DFT results

Compound	Symmetry	Method	Mean atomic volume [Å3/atom]
VTe5	Cmcm	rVV10	32.4
gallium(III) telluride	Imm2	vdW-DF-C09	30.9